Simulation summary

When CdSO4 (Pmn21) is measured, the formation enthalpy is -935 kJ/mol (298 K). Calculations on orthorhombic cadmium(II) sulfate (CdSO4) (Cmcm) with DFT (LDA) (remark: doubtful: it includes the strain energy of another functional's geometry) yield an E_f of -1.7 eV/atom.
Calculations on a two-dimensional crystal of ordered InSe0.5S0.5 (two layers, parallel, S over a hollow) with r²SCAN+D3(BJ) yield a calculated Eg (direct) of 1.654 eV.
Calculations on orthorhombic Al2Pt2Co2NbTi (Pmmm) (1 + 1 superlattice) with MACE-MPA-0 (machine-learned potential) yield a B0 of 190 GPa.
With PBE+D3(BJ), we obtain for a two-dimensional crystal of tin(IV) sulfide (SnS2) (two layers, turned 180°, S over Sn) a length of lattice vector a of 3.662 Å, a nearest-neighbor distance averaged over all atoms of 2.583 Å, a distance between the outermost atomic planes of 8.817 Å and a distance between the centres of the two layers of 5.849 Å.